First-principles data

| formula | space group | case | functional | peak n-type ZT at 600 K with the lattice thermal conductivity scaled from 300 K |
|---|---|---|---|---|
| CuPdSe₂Cl | Pnma | temperature: 300 | derived from AMSET without the carriers' screening of phonons (r2SCAN's bands fitted to HSE06's, with spin-orbit coupling), and from the phonons' Boltzmann equation (r2SCAN+rVV10) | 0.43 |
| In₅As₃Se₃ | Pmm2 | - | derived from AMSET without the carriers' screening of phonons (r2SCAN's bands fitted to HSE06's, with spin-orbit coupling), and from the phonons' Boltzmann equation (r2SCAN+rVV10) | 0.19 |
| YScTe2Se2 | P21/c | temperature: 600, bands: hse06, carriers: electrons, doping: 19 | derived from AMSET without the carriers' screening of phonons (r2SCAN's bands fitted to HSE06's, with spin-orbit coupling), and from the phonons' Boltzmann equation (r2SCAN) | 2.32 |
| BaHgCdSb₂ | Pnma | temperature: 300 | derived from AMSET without the carriers' screening of phonons (r2SCAN's bands fitted to HSE06's, with spin-orbit coupling), and from the phonons' Boltzmann equation (r2SCAN+rVV10) | 1.10 |
| Ag₂Ga₂TeS₃ | C2 | - | derived from AMSET without the carriers' screening of phonons (r2SCAN's bands fitted to HSE06's, with spin-orbit coupling), and from the phonons' Boltzmann equation (r2SCAN) | 0.58 |
| CuAu₂TaTe₄ | P4̄2m | temperature: 300 | derived from AMSET without the carriers' screening of phonons (r2SCAN's bands fitted to HSE06's, with spin-orbit coupling), and from the phonons' Boltzmann equation (r2SCAN) | 0.99 |